| compound | space group | system | functional | result |
|---|---|---|---|---|
| AlP2N3 | C2/m, No. 12 | +1% (001) biaxial strain | rev-vdW-DF2 | longest distance from N to its first shell of neighbours 1.886 Å; strain normal to the (001) plane -1.146 % |
| zirconium tantalum niobium nitride Zr2TaNbN4 | Pmm2, No. 25 | - | DFT (r2SCAN) | longest distance from N to its first shell of neighbours 2.306 Å |
| Sn3GeSi2N8 | Pm, No. 6 | uniaxial [010] strain of +1.5% | DFT (PBE) | longest distance from N to its first shell of neighbours 2.085 Å; mean transverse strain -0.258 % |
| indium aluminum nitride InAl2N3 | Cmc2_1, No. 36 | -2% (001) biaxial strain | DFT (r2SCAN) | longest distance from N to its first shell of neighbours 1.895 Å; strain normal to the (001) plane 1.180 % |